Calculated properties

Q: What does PBEsol give for the asymmetric 51.7° grain boundary (6 -8 5)/(2 0 -1) (Σ25) in fcc Ir (remark: not checked against measurements)?
A: The GB energy is 1.97 J m⁻².